otherwise hydrogen-terminated Si(110) surface, band of the bend of SiH bonded to Ge and two Si (2 modes per cell) at the reacting site after the step Si2H6(g) → Si2H5* + H* (at two bonded surface atoms (bare Ge and bare Ge)), cell area 1.3 nm²; PBEsol (remark: not checked against measurements; the product may have lower forms); infrared intensity (per cell, field normal to the surface) 1.4 km/mol